Calculated properties

Compound  Symmetry  Case  Functional  Remark  Result
galena (PbS)  Fm-3m, cubic  interstitial Mo (Moᵢ)  r2SCAN+rVV10 with HSE06 band edges  further charges may be stable  unpaired electron count at charge +4 2; unpaired electron count at charge +3 3; unpaired electron count at charge +2 4
GaPoBr  P2₁/c, monoclinic  antisite Br on the Po sublattice (BrPo)  r2SCAN+rVV10 with HSE06 band edges  -  unpaired electron count at charge +1 0.00; unpaired electron count at charge 0 1; unpaired electron count at charge -1 0.00